DFT results

We ran HSE06 on r2SCAN geometries on an O atom (bonded to 1 Ga and 1 Zn; to 1 Ga and 2 Zn without the defect; 1.53 Å from the defect) at interstitial H (charge +1; as a hydroxyl; nearest metals Zn at 2.5 Å, Zn at 2.7 Å, In at 2.7 Å, Zn at 2.7 Å and Ga at 2.8 Å) in amorphous phase of In-Ga-Zn-O with 1:3:6 cation stoichiometry (remark: such values missed their lab check; a learned potential made the glass; includes a lasting rearrangement of the glass; the sign means little, as η is near 1) and found that its C_Q (e²qQ/h) of ¹⁷O is 4.31 MHz.

When a Ge2Si≡Si• center near the interface of HfO2/SiO2 with Si0.75Ge0.25(001) coherently strained to Si (0.6 Å into the Si0.75Ge0.25 from interface 4, the lower (001) face of Si0.75Ge0.25 against SiO2, total charge 0, reaction: Si-H + H′2 → Si-H′ + HH′) is calculated with HSE06 (remark: one path at one site in one model; this method missed its lab check), the ΔEIS relative to a lone neutral passivated DB and H2 gas is 0.36 eV and the final-state energy relative to the isolated neutral passivated site and gas-phase H2 is 0.36 eV.

We ran RPBE on rescaled r2SCAN geometries on a free-standing 1.04 nm thick (100) film of RuAl (space group Pm-3m) (7 atomic layers, both faces Al-terminated) and found that its electronic density of states at the Fermi energy, N(EF) is 0.508 states/(eV atom).

When the gas-phase reaction Te(NEtMe)2 + NH3 → Te(NH2)(NEtMe) + HNEtMe is calculated with ωB97M(2)//PBE0-D3(BJ) (remark: not checked against measurements; the barrier from the reactants' complex may be much higher), the enthalpy of activation at 298 K (one step, relative to separated reactants) is 77.5 kJ/mol.

We ran rev-vdW-DF2//r2SCAN+rVV10 on the etch step (*O)2Si(OH)2 + H2O(g) + H2O(g) → (*O)Si(OH)3 + *OH + H2O(g) (H2O breaking the Si-O back bond, with a second H2O as the proton's relay; once the site has reacted with 1 H2O) on hydroxylated α-cristobalite SiO2(101) surface with a single-silanol density of 4.9 OH/nm² (cell area 1.63 nm²) (remark: not checked against measurements) and found that its combined adsorption energy of the two reactant molecules before reaction (negative = exothermic) is -1.36 eV, its net reaction energy including product desorption, relative to the separated reactants is -0.14 eV, its energy of the separated products relative to the separated reactants, at the most favourable site found is -0.29 eV, its energy of reaction from the isolated reactants to the adsorbed products, without desorption is -0.78 eV and its energy of the desorbed gaseous product relative to its adsorbed state is 0.63 eV.

We ran DD-r2SCAN on Ge on Al's site in alpha-Al2O3 (space group R-3c) (in its lowest form at each charge) (remark: not checked against measurements) and found that its minimum principal component of the elastic dipole tensor, charge state +1, Fermi level at the valence band maximum (positive for expansion) is -0.4 eV, its second-largest principal value of the elastic dipole tensor Pij at q = +1 with the Fermi level at the valence band edge (positive sign for expansion) is -0.4 eV and its largest principal elastic dipole component, q = +1, Fermi level referenced to and set at the VBM (positive sign for lattice dilation) is 7.6 eV.

When one Ni atom on free-standing graphene with a single C vacancy, at 6% biaxial tension is calculated with rev-vdW-DF2 on r2SCAN+rVV10 geometries (remark: the same calculation in r2SCAN+rVV10 missed its lab check; the saddle is unconfirmed), the ΔETS for atom permeation, referenced to the gas-phase atom is -6.98 eV and the transition-state energy for passing through the sheet, relative to an adatom on the pristine sheet is -4.82 eV.

We ran rev-vdW-DF2 on the dissociation of adsorbed Mo(NH3)Cl4 into adsorbed Mo(NH2)Cl4 and H on Mo/N-terminated β-Mo2N(001) and found that its stretched N-H bond length in the TS geometry (bond breaking) is 1.34 Å, its ν‡ (magnitude of the imaginary frequency, fixed slab) is 1158 cm-1, its net adsorbate charge at the transition state from Bader analysis is -1.19 e and its zero-point energy correction to the forward activation energy is -0.18 eV.

We ran ωB97X-D3(BJ) on the saddle point for the gas-phase SiCl(CH3)3 + Si2H6 → CH3Si(CH3)2SiH3 + SiH3Cl silylation reaction (S = 0 pathway) and found that its r_Si–Cl (breaking bond) is 2.59 Å, its MBO of the breaking Si–Cl bond is 0.42, its Si···Si distance (breaking bond) is 2.44 Å, its MBO(Si–Si) for the bond being broken is 0.65, its r_Si–Si (bond being formed) is 2.66 Å and its MBO of the forming Si–Si bond is 0.42.

We ran rev-vdW-DF2 on COOH* dissociation into CO* and OH* on the Al-terminated θ-CuAl2(001) surface and found that its stretched C-O bond length in the TS geometry (bond breaking) is 1.74 Å, its ν‡ (magnitude of the imaginary frequency, fixed slab) is 205 cm-1, its net adsorbate charge at the transition state from Bader analysis is -2.26 e and its zero-point energy correction to the forward activation energy is -0.08 eV.

We ran BEEF-vdW on rescaled rev-vdW-DF2 geometries on one silver atom incorporated on the tantalum sublattice of TaSi2 at 4.2 Å below the silicon-terminated (10-12) face (remark: the same calculation in rev-vdW-DF2 missed its lab check on pure metals) and found that its formation energy of substitutional Ag on the Ta site (referenced to the elemental solids) is 3.91 eV.

We ran rev-vdW-DF2 on the reaction RuF5* + Si* → RuF4* + SiF* on Ru/Si-terminated CsCl-type RuSi(110) (remark: this method missed its lab check; the barrier may be too low, as DFT didn't follow the whole path) and found that its activation energy relative to the separately adsorbed reactants is 0.61 eV.

When an O atom (bonded to 3 In at 2.04 to 2.11 Å) in low-density amorphous InGaZnO4 (5.53 g/cm³) (defect-free quenched configuration #2) is calculated with r2SCAN (remark: such values missed their lab check; a learned potential made the glass), the C_Q (e²qQ/h) of ¹⁷O is 5.08 MHz and the EFG asymmetry parameter η is 0.75.

We ran r2SCAN+rVV10 on the etch step (*Si)2(*SiCl)SiCl → the surface without it + SiCl2(g) (SiCl2 leaving, with its neighbour's Cl; once the site has reacted with 1 Cl2) on clean Si(100) surface in the p(2×2) buckled-dimer reconstruction (cell area 1.18 nm²) (remark: not checked against measurements; for the first to leave a perfect terrace; it's only for a move to another site) and found that its reaction energy with the products still adsorbed is 2.62 eV.

We ran HSE06 on r2SCAN geometries on an H atom (of a hydroxyl; nearest O at 0.984 and 2.00 Å; its O has Zn at 2.04 Å (which has 4 O), In at 2.23 Å (5 O), In at 2.41 Å (4 O)) at interstitial H (charge -1; as a hydroxyl; nearest metals Zn at 2.6 Å, In at 2.7 Å, In at 2.7 Å, Zn at 2.9 Å and In at 2.9 Å) in amorphous In-Ga-Zn oxide (In:Ga:Zn = 2:1:2) (remark: such values missed their lab check, which had only other elements; a learned potential made the glass; it may ionize in a larger cell; metals trap two of the electrons, and in HSE06 such forms are almost never as stable as charge +1) and found that its ²H NMR quadrupolar coupling parameter C_Q is 0.247 MHz and its EFG asymmetry parameter η is 0.04.

When ZB Al0.75Sc0.25N containing 16.7% indium (cation basis) (zero stress, one Al28Sc12In8N48 special quasirandom structure (SQS)) is calculated with PBEsol (remark: not checked against measurements), the lattice parameter a is 4.590 Å.

When monoclinic HfO2 with a (111) twin boundary is calculated with r2SCAN (remark: from thin grains and few k-points, so it can be tenths of an eV off; the two grains' band edges are offset, which narrows the gap), the E_HOMO − E_VBM,bulk is 0.24 eV and the lowest empty level relative to the bulk CBM is 0.15 eV.

When a Cu(i) center in tetragonal lead titanate (space group P4mm, #99) is calculated with r2SCAN (remark: the spin is unsure; a lower state may be missing), the number of unpaired electrons (q = +3) is 0.0, the number of unpaired electrons (q = +2) is 1, the number of unpaired electrons (q = +1) is 0.0 and the m_loc(Cu), q = +2, PAW-sphere projection is 0.55 μ_B.

We ran PBE0-D3(BJ)//ωB97X-D3(BJ) on the gas-phase ion-pair dissociation e⁻ + CH2FI → CHFI⁺ + H⁻ + e⁻ (remark: not checked against measurements) and found that its thermochemical threshold at 0 K is 11.62 eV.

We ran HSE06 on F adatom defect on a suspended 1T-SnS2 monolayer and found that its preferred charge state when the Fermi level lies at the middle of the band gap is 1 e, its most positive thermodynamically stable charge is 1 e and its stable charge state, min. is -1 e.

When ScPtGa (space group Pnma, #62) (geometry optimized at the r²SCAN level, axis convention b < a < c) is calculated with r2SCAN with spin–orbit coupling + Boltzmann transport with a constant mean free path (remark: the same calculation in r2SCAN missed its lab check; so anisotropic that a polycrystal's value can lie far from the mean), the Hall carrier density at 295 K from the absolute value of the average Hall coefficient is 7.31 ×10²² cm⁻³ and the carrier Hall mobility normalised to a mean free path of 1 nm at 295 K is 0.581 cm2/V·s.

When an In atom (bonded to 5 O; 3.86 Å from the defect) at interstitial H (charge +1; as a hydroxyl; nearest metals Zn at 2.3 Å, Zn at 2.4 Å, Zn at 2.4 Å, In at 2.5 Å and Zn at 2.6 Å) in amorphous phase of In-Ga-Zn-O with 1:1:4 cation stoichiometry is calculated with r2SCAN (remark: not checked against measurements; a learned potential made the glass; includes a lasting rearrangement of the glass; without the cell's charged background, about 0.2 eV higher per unit of positive charge; with the core hole its sign may differ), the initial-state contribution to the In 1s binding energy shift from the average over In atoms in the defect-free film is 0.13 eV and the defect-induced initial-state shift in the In 1s binding energy of the same atom is -0.04 eV.

When the aqueous cleavage of the Si-O bond of Si(C3H7)(OH)2-OSiH3 (a cluster model of a low-k film or a silane's monolayer) by HF with H3O⁺ (extra explicit H2O: 3, etchant: 1 mol/L, preassociated, mechanism: associative) is calculated with r2SCAN-D4/SMD//B3LYP-D4 (remark: this method missed its lab check), the ΔG‡(25 °C, largest rise from reactants or any earlier minimum) is 66.6 kJ/mol and the lg(k/s⁻¹) per bond from Eyring theory at 25 °C and c(preassociated etchant) = 1 mol/L is 1.1.

We ran PBEsol on HSE06 geometries on a Si dangling bond (backed by three Si, a centre of the Pb family) (charge -1; 1.2 Å into the Si from the interface; nearest its centre are Si at 0.0 Å, Si at 2.3 Å and Si at 2.3 Å) in a stack of SiO2/Si(001) (model 2) (remark: atoms' shifts narrowly missed their lab check; one small model of the interface) and found that its initial-state O 1s core-level shift (CLS) in binding energy due to the defect for a single atom at 3.9 Å from its centre (lower in value of 2 inequivalent sites there) is -0.36 eV, its initial-state O 1s BE shift due to the defect for the atom with the higher of 2 distinct values 3.9 Å from its center is -0.29 eV and its change in initial-state Si 2p binding energy caused by the defect at one atom 4.0 Å from its centre is -0.38 eV.

We ran r2SCAN-D4//ωB97X-D3(BJ) on the gas-phase dissociative ionization e⁻ + CH2(SiMe3)2 → (CH3)3SiCHSi(CH3)3⁺ (rearranged) + H + 2 e⁻ (parent molecule: bis(trimethylsilyl)methane) (remark: not checked against measurements) and found that its thermochemical threshold at 0 K is 10.12 eV.

When an extra Cu atom in amorphous Y2Si2O7 (charge +1, mean over cells' lowest sites) is calculated with r2SCAN (remark: a learned potential made the glass), the QB(Cu) is 0.66 e and the total magnetization is 0 μ_B.

We ran rev-vdW-DF2 on CH3N(C)CHCH2 adsorbed on Al/Co-terminated CoAl(110) and found that its Bader charge on the adsorbate (net) is -0.59 e, its work function change upon adsorption at one adsorbate per 0.91 nm² is -0.79 eV and its highest harmonic vibrational frequency of the adsorbate is 3167 cm-1.

We ran r2SCAN+rVV10 on a top Zr atom (originally bonded to 6 F) carrying 1 HCOO (the surface has 1 F fewer) on β-ZrF4(100) (1.54 nm² cell) and found that its Bader partial charge on the zirconium atom is 2.89 e, its total net charge on the ligands (Bader) is -0.65 e, its distance the Zr atom is displaced outwards is 0.01 Å, its shortest surface bond of the Zr atom is 2.09 Å and its number of surface bonds retained by the Zr atom is 5.

When the gas-phase ion-pair formation e⁻ + (CH2SiCl2)2 → C2H3Cl4Si2⁺ (SMILES Cl[Si]1(Cl)[CH][Si](Cl)(Cl)C1) (rearranged) + H⁻ + e⁻ (parent molecule: 1,1,3,3-tetrachloro-1,3-disilacyclobutane) is calculated with PBE0-D3(BJ)//ωB97X-D3(BJ) (remark: not checked against measurements), the thermochemical threshold at 0 K is 11.96 eV.

We ran ωB97M-V//ωB97X-D3(BJ) on the gas-phase dissociative ionization e⁻ + Hf(tBu)(OMe)3 → Hf(OMe)3 + tBu⁺ + 2 e⁻ (remark: not checked against measurements) and found that its thermochemical threshold at 0 K is 9.56 eV.

When CO adsorbed on hydroxylated bixbyite In2O3(111), with 3.4 bridging OH per nm² (coverage 0.56 per nm², reacted: CHO2 (with OH from the surface, on In)) is calculated with RPBE-D3//r2SCAN+rVV10 (remark: not checked against measurements; other products may be lower), the reactive adsorption energy from the gas (negative if exothermic) is -0.23 eV.

When Re on W's site in 2H-WSe2 (space group P63/mmc) (with chemical potentials relative to the elements of 0 eV for Re and 0 eV for W) is calculated with r2SCAN+rVV10 with HSE06 band edges (remark: not checked against measurements), the E_form at the VBM (q = +1) is 0.46 eV, the E_form at the VBM (q = 0) is 1.55 eV, the E_form at the VBM (q = -1) is 2.96 eV and the energy of defect formation with the Fermi level at the gap centre is 1.22 eV.